Calculated properties

transition-state theory on rev-vdW-DF2//r2SCAN+rVV10 (no better than guessing on published processes) run on bare Ru(0001) versus α-cristobalite SiO2(101) with 4.9 OCH3 per nm², initial uptake of tricarbonyl(trimethylenemethane)ruthenium with no inhibitor, precursor partial pressure 10 Pa (remark: this method missed its lab check on sticking probabilities; first steps on ideal surfaces, not a film's selectivity; this approach missed its lab check on selectivity; uptake on Ru(0001) may be too high) finished: log10 of the uptake rate on Ru(0001) over that on methoxylated cristobalite (150 °C) = 22.5, log10 of the uptake rate on Ru(0001) over that on methoxylated cristobalite (250 °C) = 19.0, log10 of the uptake rate on Ru(0001) over that on methoxylated cristobalite (350 °C) = 16.6